crystal & symmetry & functional & partial DOS of Ta 5d states at EF per eV and Ta atom & partial DOS of Nb 4d states at EF per eV and Nb atom & partial DOS of Zn 3d states at EF per eV and Zn atom \\
\hline
TaNb6Zn & Amm2 & DFT-r2SCAN & 1.10 & 1.03 & 0.038 \\